binary-encounter-Bethe (BEB) theory on Hartree-Fock orbitals with an ωB97M-V threshold gives gaseous ZrCl3(OtBu) (name: (tert-butoxo)trichlorozirconium) (remark: not checked against measurements) a 12 eV total electron ionisation (EI) cross-section of 0.223 Å² and a 15 eV total electron ionisation (EI) cross-section of 2.04 Å². binary-encounter-Bethe (BEB) theory on G0W0 levels//ωB97X-D3(BJ) gives gaseous SiHFI2 (name: fluorodiiodosilane) (remark: not checked against measurements) a 12 eV total electron ionisation (EI) cross-section of 1.12 Å², a 15 eV total electron ionisation (EI) cross-section of 3.59 Å², a 20 eV total electron ionisation (EI) cross-section of 7.11 Å², a 30 eV total electron ionisation (EI) cross-section of 11.5 Å², a 50 eV total electron ionisation (EI) cross-section of 14.3 Å² and a 70 eV total electron ionisation (EI) cross-section of 14.5 Å². binary-encounter-Bethe (BEB) theory on G0W0 levels//ωB97X-D3(BJ) gives gaseous Al(SiCl3)Cl2 (name: dichloro(trichlorosilyl)aluminium) (remark: not checked against measurements) a 12 eV total electron ionisation (EI) cross-section of 0.178 Å², a 15 eV total electron ionisation (EI) cross-section of 2.68 Å², a 20 eV total electron ionisation (EI) cross-section of 8.37 Å², a 30 eV total electron ionisation (EI) cross-section of 15.7 Å², a 50 eV total electron ionisation (EI) cross-section of 21.2 Å² and a 70 eV total electron ionisation (EI) cross-section of 22.0 Å². binary-encounter-Bethe (BEB) theory on G0W0 levels//ωB97X-D3(BJ) predicts that gaseous CH2 (name: methylene) (remark: not checked against measurements) has a 12 eV total electron ionisation (EI) cross-section of 0.131 Å², a 15 eV total electron ionisation (EI) cross-section of 0.457 Å², a 20 eV total electron ionisation (EI) cross-section of 1.05 Å², a 30 eV total electron ionisation (EI) cross-section of 2.01 Å², a 50 eV total electron ionisation (EI) cross-section of 2.76 Å² and a 70 eV total electron ionisation (EI) cross-section of 2.90 Å². binary-encounter-Bethe (BEB) theory on G0W0 levels//ωB97X-D3(BJ) gives gaseous GaClBr2 (name: dibromochlorogallium) (remark: not checked against measurements) a 12 eV total electron ionisation (EI) cross-section of 0.270 Å², a 15 eV total electron ionisation (EI) cross-section of 2.47 Å², a 20 eV total electron ionisation (EI) cross-section of 6.10 Å², a 30 eV total electron ionisation (EI) cross-section of 10.4 Å², a 50 eV total electron ionisation (EI) cross-section of 13.5 Å² and a 70 eV total electron ionisation (EI) cross-section of 13.9 Å². binary-encounter-Bethe (BEB) theory on Hartree-Fock orbitals with an ωB97M-V threshold gives gaseous TaO(OH)(OtBu)2 (name: bis(tert-butoxo)(hydroxo)oxotantalum) (remark: not checked against measurements) a 12 eV total electron ionisation (EI) cross-section of 0.191 Å², a 15 eV total electron ionisation (EI) cross-section of 1.78 Å², a 20 eV total electron ionisation (EI) cross-section of 7.77 Å², a 30 eV total electron ionisation (EI) cross-section of 17.5 Å², a 50 eV total electron ionisation (EI) cross-section of 26.6 Å² and a 70 eV total electron ionisation (EI) cross-section of 29.2 Å². binary-encounter-Bethe (BEB) theory on G0W0 levels//ωB97X-D3(BJ) gives gaseous HOCl (name: hypochlorous acid) (remark: not checked against measurements) a 12 eV total electron ionisation (EI) cross-section of 0.0603 Å², a 15 eV total electron ionisation (EI) cross-section of 0.537 Å², a 20 eV total electron ionisation (EI) cross-section of 1.63 Å², a 30 eV total electron ionisation (EI) cross-section of 3.31 Å², a 50 eV total electron ionisation (EI) cross-section of 4.84 Å² and a 70 eV total electron ionisation (EI) cross-section of 5.27 Å². binary-encounter-Bethe (BEB) theory on G0W0 levels//ωB97X-D3(BJ) predicts that gaseous HfCl3(OEt) (name: trichloro(ethoxo)hafnium) (remark: not checked against measurements) has a 12 eV total electron ionisation (EI) cross-section of 0.115 Å², a 15 eV total electron ionisation (EI) cross-section of 2.58 Å², a 20 eV total electron ionisation (EI) cross-section of 7.66 Å², a 30 eV total electron ionisation (EI) cross-section of 14.6 Å², a 50 eV total electron ionisation (EI) cross-section of 20.1 Å² and a 70 eV total electron ionisation (EI) cross-section of 21.3 Å².